Simulation summary

| compound | symmetry | case | functional | remark | isotropic hyperfine parameter a for ²⁷Al [MHz] | ²⁷Al dipolar hyperfine coupling b (A∥ = a_iso + 2b) [MHz] |
|---|---|---|---|---|---|---|
| wurtzite AlN | P6_3mc | H interstitial complexed with an Y-on-Al substitution, charge 0, spin 1/2, about Cs symmetry, nucleus: Al with 4 N at 1.88 to 1.89 Å, 3.9 Å from the atom with the most spin, mean of 2 alike | PBEsol on HSE06 geometries | this charge is never the stable one; the isotropic part lacks core polarization | 32.3 | 3.40 |